DFT results

Q: What does v2-sregTM give for a 2D form of Zr3VS8 (space group R-3m) (N = 2 layers)?
A: The magnetization M is 0.1 μB/atom.

Q: What does DFT (PBEsol) give for a neutral H interstitial in SrBeAsH (space group P4/nmm) (relative to the pure elements, supercell of 32 atoms)?
A: The E_f is 1.3 eV.

Q: What does DFT (LDA) give for Nb substituting for Ba in cubic perovskite BaMoO3 (space group Pm-3m) (1 in 8) (remark: doubtful: the cell's symmetry or starting geometry may have kept it from a lower structure)?
A: The electronic density of states near the Fermi level (within about 0.4 eV) is 0.507 states/eV per atom.

Task: estimate the DFT (r2SCAN) result for a neutral Rb interstitial in Rb2Mn3S4 (space group C2/m) (relative to the pure elements, supercell of 36 atoms) (remark: not the ground state; doubtful: it includes the strain energy of another functional's geometry).
Answer: E_f 1.9 eV

Q: What does DFT (PBEsol) give for the (111) face of L12 ZrPt3 (space group Pm-3m) (t_film = 9.2 Å)?
A: The γ_surf is 2.0 J m-2.

Task: estimate the DD-r²SCANH result for stannite Cu2CdSiTe4 (space group I-42m).
Answer: theoretical largest gap near EF 1.232 eV and theoretical electronic gap between occupied and empty levels 1.232 eV

Q: What does r²SCAN+rVV10 give for SnGeIn4Te8 (space group P2/m)?
A: The electronic density of states near the Fermi level (within about 0.4 eV) is 0.252 states/eV per atom and the mixing energy relative to GeIn2Te4 and SnIn2Te4 in the R-3m structure is 0.582 meV atom⁻¹.

Q: What does DFT (LDA) give for Ta-site Al (site 1 of 2) in 6R-tantalum(IV) selenide (1 in every 8 substituted) (remark: doubtful: the cells may differ in a second way, such as a distortion that only some of them made, so their differences needn't come from the stated change)?
A: The electronic density of states near the Fermi level (within about 0.4 eV) is 0.479 states/eV per atom.

Q: What does evGW0@r²SCAN give for Sc-site Pb in Y2ScAlO6 (space group R-3) (1 in every 4 substituted)?
A: The theoretical largest gap near EF is 2.026 eV and the theoretical electronic gap between occupied and empty levels is 1.886 eV.

Q: What does hybrid DFT (HSE06) give for the (100) face of FeIr2Ni (space group I-4m2) (t_film = 7.3 Å) (remark: doubtful)?
A: The work function Φ is 4.6 eV.

Task: estimate the hybrid DFT (HSE06) result for Al4Sb3P (space group Imma).
Answer: theoretical band gap Eg 1.3 eV

Q: What does hybrid DFT (HSE06) give for the (100) face of LuHOSe (space group P2_1/m) (t_film = 5.1 Å)?
A: The theoretical minimum direct band gap is 3.506 eV.

Task: estimate the DFT (LDA) result for the (100) surface of Ir3Co (space group I4/mmm) (7.5 Å film).
Answer: magnetization M 0.4 μB/atom

Q: What does r²SCAN+rVV10 give for the (001) face of Ni2Cu (space group I4_1/amd) (t_film = 10.5 Å)?
A: The work function Φ is 4.9 eV.

Task: estimate the hybrid DFT (HSE06) result for the (100) face of AuCuZn2 (space group Pmmn) (t_film = 6.6 Å) (remark: doubtful).
Answer: electronic density of states near the Fermi level (within about 0.2 eV) 0.296 states/eV per atom

Task: estimate the DFT (LDA) result for the (10-10) face of ZrTi5 (space group P-62m) (t_film = 8.9 Å).
Answer: electronic density of states near the Fermi level (within about 0.2 eV) 1.651 states/eV per atom